When ordered Hg0.5Cd0.25Zn0.25S (P2, No. 3) (temperature: 300, doping: 19) is calculated with r²SCAN with spin-orbit coupling, the m*_cond (10¹⁹ electrons/cm³, 300 K) is 0.15 mₑ, the maximum n-type power factor at room temperature (τ = 10 fs) is 1.1 μW/(cm K²), the maximum n-type power factor along the best axis at room temperature (τ = 10 fs) is 1.3 μW/(cm K²), the conductivity effective mass m*c for 10¹⁹ cm⁻³ p-type doping at room temperature is 1.21 mₑ, the maximum p-type power factor at room temperature (τ = 10 fs) is 6.8 μW/(cm K²) and the best-axis power factor S²σ at optimal hole doping at room temperature for a relaxation time of 10 fs is 9.7 μW/(cm K²).